Computed values

According to r2SCAN+rVV10 with HSE06 band edges, potassium on the sodium site (K$_\text{Na}$) in orthorhombic K$_{3}$Na$_{2}$SnP$_{3}$ (space group Cmce) (8d site (0.24, 0, 0), growth conditions most favorable to the defect) has a formation energy (E$_{F}$ = E$_{g}$/2) of 0.56 eV.